Computed values

With r2SCAN+rVV10 shifted to the HSE06 gap, we obtain for CdS2O3·2H2O (space group P2_1/c) a n(589 nm) at 34° from c of 1.74, an index of refraction along b at a wavelength of 589 nm of 1.83 and a refractive index at 589 nm in a direction 22° from the a axis of 1.84.
Calculations on Fr2NpCl6 (space group Fm-3m) with r2SCAN+U yield a μ_0M_s of 0.11 T.
With r2SCAN+U, we obtain for Sr4Nb3MoO12 (space group Im-3m) a slope of ln(magnetic moment) vs. ln(volume) of 0.96 and a bulk modulus under hydrostatic loading of 178 GPa.
With r²SCAN, we obtain for CaMgAgSn2 (space group I-4m2) a bare intraband plasma frequency ħω_p of 4.30 eV, a smallest principal value of unscreened ħω_p of 3.57 eV, a ħω of the lowest plasmon of 12.23 eV, a solar absorptance at zero transmittance of 50 %, a visible light transmission (VLT) through a 10 nm film of 26 % and a hyperbolic window width of 0.31 eV.
Calculations on MgAg3 (space group P6_3/mmc) with r²SCAN yield a shear elastic modulus of 30.1 GPa, a Young's modulus of 81.1 GPa, a Poisson's ratio (μ) of 0.35, a mass per unit volume of 8.27 g cm⁻³, a bulk modulus under hydrostatic loading of 88.2 GPa and an AU of 0.45.
Calculations on Y2Co7 (space group R-3m) with r2SCAN with spin–orbit coupling yield an anisotropy constant K of 2.72 MJ/m³, a magnetocrystalline anisotropy (MCA) of 0.31 meV per magnetic atom, an anisotropy field of 7.5 T, a hardness parameter κ of 2.01, a theoretical maximum energy product of 168 kJ/m³ and a net spin magnetization of 0.92 T. Measurements on Y2Co7 (phase not stated) find a saturation moment per atom of 0.822 μB.
Calculations on CrCo5Al6 (space group Cmmm) with r²SCAN yield a volume per atom of 11.8 Å³ per atom.
Calculations on Ag3Al4 (space group I4mm) with r²SCAN yield a silver 4d density of states at the Fermi energy per eV per silver atom of 0.057 and an aluminum 3p density of states at the Fermi energy per eV per aluminum atom of 0.28.
With r²SCAN, we obtain for C15 SrIr2 a mean net atomic charge of Sr from Bader analysis of 1.33 e and a mean net atomic charge of Ir from Bader analysis of -0.67 e.
With HSE06, we obtain for Cs2PdI3Br (space group Amm2) a calculated VBM–CBM gap of 1.96 eV.
With r²SCAN, we obtain for Sc2RhAu (space group P4/mmm) a Re(ε) at 633 nm of -2.8 and an imaginary dielectric function ε2(633 nm) of 7.5.
With r2SCAN+U, we obtain for BaMn2O(PO4)2 (space group C2) a mh* along a of 3.7 m_e and an effective hole mass parallel to b of 14 m_e.
With r2SCAN+rVV10, we obtain for ordered WTe1.5Se0.5 (space group P-6m2) a calculated VBM–CBM gap of 0.34 eV.
With r²SCAN, we obtain for Mg6SnO8 (space group Fm-3m) a CBM effective mass of 0.37 m_e.
Calculations on NaCrVCl6 (space group P-31c) with r2SCAN+U yield a net spin moment of 0.67 μB per atom.
Calculations on Li2FePuO6 (space group R3) with r2SCAN+U yield an E_form of -2.13 eV per atom.